Calculated properties

- gas-phase dissociative electron attachment e⁻ + Zr(NMe2)3(SMe) → Zr(NMe2)2(SMe)⁻ + NMe2: ωB97M-V//ωB97X-D3(BJ) (remark: not checked against measurements; a ground state's spin is unsure) 0 K thermochemical threshold energy 3.60 eV
- CO⁺ + Co(CF3)(CO)3 + 2e⁻ fragmentation channel of gas-phase Co(CF3)(CO)4 under electron impact: PBE0-D3(BJ)//ωB97X-D3(BJ) (remark: not checked against measurements; a ground state's spin is unsure) 0 K thermochemical threshold energy 15.33 eV
- gas-phase dissociative electron attachment e⁻ + Si(OMe)3(Me-amd) → Si(OMe)2(Me-amd) + OCH3⁻, Me-amd: N,N'-dimethylacetamidinato: B2GP-PLYP-D3(BJ)//ωB97X-D3(BJ) (remark: not checked against measurements) 0 K thermochemical threshold energy 3.25 eV
- gas-phase dissociative ionization e⁻ + ZrCpF2 → ZrCpF + F⁺ + 2 e⁻: CCSD(T)//ωB97X-D3(BJ) (remark: not checked against measurements) 0 K thermochemical threshold energy 24.05 eV